First-principles data

formula  space group  case  theory  volume [Å³ per atom]
ordered CdS₀.₄Se₀.₆  No. 166  -  r2SCAN  21.9
intermetallic Pt₆SnPb₅  No. 155  -1.5% equibiaxial strain in (0001)  PBEsol  21.1
SrCa₅P₃At₃  No. 8  external pressure of 6 GPa  optPBE-vdW  28.0
magnesium tungsten aluminum carbide MgW₄AlC₂  No. 187  -  LDA  13.2
magnesium zirconium phosphide MgZrP₂  No. 166  -  PET-OMAD-S (machine-learned potential)  18.6
tungsten hafnium niobium oxide WHfNbO₆  No. 149  -  PBEsol  11.4
stannite Ag₂CdGeSe₄  -  -  r2SCAN  26.4
ordered In₀.₈Al₀.₂P₀.₂As₀.₈  No. 44  -  LDA  25.9
LaGaOSeS  No. 11  -  PBEsol  18.8
gallium aluminum arsenide GaAl₂As₃  No. 119  uniaxial strain ε = +1% along [001]  r2SCAN  22.9
cadmium tantalum nitride CdTaN₂  No. 141  -  r2SCAN  11.9
LuTaSe4  P2/c  -3% uniaxial strain along [010]  HSE06  24.2